compound & space group & system & method & result \\
\hline
cubic perovskite KMgF$_3$ & - & neutral point defect V$_{K}$, periodic cell with 40 atoms & r2SCAN & mean outward shift of the defect site's first shell of neighbours 0.071 Å; largest shift of a host atom 0.071 Å \\
TiIrSi2 & P21/m & (010) surface, 4.0 Å film & PBE & density of states within about 0.2 eV of the Fermi level 0.560 states/eV per atom \\